Computed values

Mn2FePt (space group I-4m2) by r²SCAN -> nearest-neighbour Mn–Fe distance 2.65 angstrom, nearest-neighbour Mn–Pt distance 2.65 angstrom
LaVOTe2 (space group C2/m) by r²SCAN -> nearest-neighbour V–O distance 2.05 angstrom, nearest-neighbour La–O distance 2.43 angstrom, nearest-neighbour V–Te distance 2.73 angstrom
In₄Pd₃PtSr₂ (space group P-4m2) by r²SCAN -> nearest-neighbour Pd–In distance 2.64 angstrom, nearest-neighbour Pt–In distance 2.69 angstrom, nearest-neighbour Sr–Pd distance 3.40 angstrom
Mg₄Ni₅Sb₄ (space group R3m) by r²SCAN -> nearest-neighbour Mg–Ni distance 2.53 angstrom, nearest-neighbour Ni–Sb distance 2.56 angstrom
titanium(III) oxide (space group C2/m) by r²SCAN+U -> nearest-neighbour Ti–O distance 1.88 angstrom
Ba5SrAg6 (space group Cmmm) by r²SCAN -> nearest-neighbour Sr–Ag distance 3.44 angstrom, nearest-neighbour Ba–Ag distance 3.45 angstrom
CaPb2O2Br2 (space group C2/m) by r²SCAN+rVV10 -> nearest-neighbour Ca–O distance 2.26 angstrom, nearest-neighbour Pb–O distance 2.28 angstrom, nearest-neighbour Ca–Br distance 2.89 angstrom
C₂₅H₂₇N₃O₄ (space group P1) by r²SCAN+rVV10 -> nearest-neighbour H–N distance 1.01 angstrom, nearest-neighbour C–H distance 1.08 angstrom, nearest-neighbour C–O distance 1.23 angstrom, nearest-neighbour O–N distance 1.23 angstrom, nearest-neighbour C–N distance 1.33 angstrom, smallest carbon–carbon separation d_min 1.38 angstrom
BaBiInO₆Sr (space group F-43m) by r²SCAN -> nearest-neighbour Bi–O distance 2.08 angstrom, nearest-neighbour In–O distance 2.12 angstrom, nearest-neighbour Ba–O distance 2.97 angstrom, nearest-neighbour Sr–O distance 2.97 angstrom
Ta2RuAu (space group I4/mmm) by r²SCAN -> nearest-neighbour Ta–Au distance 2.84 angstrom, nearest-neighbour Ta–Ru distance 2.84 angstrom
KMo2S4 (space group P2) by r²SCAN -> nearest-neighbour Mo–S distance 2.37 angstrom, nearest-neighbour K–S distance 3.10 angstrom
C₁₂H₃₀N₈O₆Pt (space group P-1) by r²SCAN+rVV10 -> nearest-neighbour O–H distance 0.97 angstrom, nearest-neighbour N–H distance 1.02 angstrom, nearest-neighbour C–H distance 1.08 angstrom, nearest-neighbour C–O distance 1.26 angstrom, nearest-neighbour C–N distance 1.31 angstrom, nearest-neighbour Pt–N distance 2.00 angstrom
CrGaMgO₄ (space group P4₁22) by r²SCAN+U -> nearest-neighbour Mg–O distance 1.97 angstrom, nearest-neighbour Ga–O distance 1.99 angstrom, nearest-neighbour Cr–O distance 2.00 angstrom
Bi₂Ca₃Li₃Sb (space group P-62m) by r²SCAN+rVV10 -> nearest-neighbour Li–Sb distance 2.91 angstrom, nearest-neighbour Li–Bi distance 3.00 angstrom, nearest-neighbour Ca–Sb distance 3.21 angstrom
C9H12Cl2NO4P (space group P-1) by r²SCAN+rVV10 -> nearest-neighbour P–Cl distance 2.04 angstrom
Fr₅H₃I₂ (space group C2/m) by r²SCAN+rVV10 -> nearest-neighbour Fr–H distance 3.07 angstrom, nearest-neighbour Fr–I distance 3.88 angstrom
Al₃Ca₂Ni (space group R-3m) by r²SCAN -> nearest-neighbour Ni–Al distance 2.72 angstrom, nearest-neighbour Ca–Al distance 3.17 angstrom
Ba3In2Al3 (space group P63/mmc) by r²SCAN -> smallest aluminum–aluminum separation d_min 2.78 angstrom, nearest-neighbour In–Al distance 2.87 angstrom, nearest-neighbour Ba–In distance 3.56 angstrom
MnAm6Ge2S14 (space group P3) by r²SCAN -> nearest-neighbour Ge–S distance 2.18 angstrom, nearest-neighbour Mn–S distance 2.47 angstrom, nearest-neighbour Am–S distance 2.76 angstrom
MnRu₄Zr₃ (space group P4/mmm) by r²SCAN -> nearest-neighbour Mn–Ru distance 2.71 angstrom, nearest-neighbour Zr–Ru distance 2.76 angstrom
Mo₄Nb₃Ti₂ (space group P-3m1) by r²SCAN -> nearest-neighbour Nb–Mo distance 2.64 angstrom, nearest-neighbour Ti–Mo distance 2.68 angstrom, smallest molybdenum–molybdenum separation d_min 2.69 angstrom
AuBr₈Tl₅ (space group I-4) by r²SCAN+rVV10 -> nearest-neighbour Au–Br distance 2.46 angstrom, nearest-neighbour Tl–Br distance 3.06 angstrom
Ca₅Zn₄ (space group C2/m) by r²SCAN -> smallest zinc–zinc separation d_min 2.53 angstrom, nearest-neighbour Ca–Zn distance 3.09 angstrom
CLa₂ (space group Cmce) by r²SCAN+rVV10 -> nearest-neighbour La–C distance 2.58 angstrom